Crystal & System & Functional & Isotropic hyperfine parameter a for ¹⁷O [MHz] & A$_{dip}$(¹⁷O) (A∥ = A$_{iso}$ + 2A_dip) [MHz] & ¹⁷O C$_{Q}$ [MHz] & ∫(ρ↑ − ρ↓) dV over the atom's Voronoi cell [electrons] \\
\hline
m-HfO$_{2}$ & Zr-Si pair (Zr$_{\mathrm{Hf}}$–Si$_{\mathrm{Hf}}$), charge -1, spin 1/2, about C1 symmetry, nucleus: O with 3 Hf at 2.07 to 2.13 Å, 2.75 Å from the atom with the most spin & DD-PBE0 on HSE06 geometries & -46.3 & -4.87 & 0.88 & 0.053 \\
baddeleyite (ZrO$_{2}$) & substitutional Co on the Zr site (Co$_{\mathrm{Zr}}$), charge 0, spin 5/2, about C1 symmetry, nucleus: O with 1 Co at 2.06 Å and 3 Zr at 2.13 to 2.24 Å, 2.06 Å from the atom with the most spin & DD-PBE0 on HSE06 geometries & -10.7 & -2.95 & -1.93 & 0.087 \\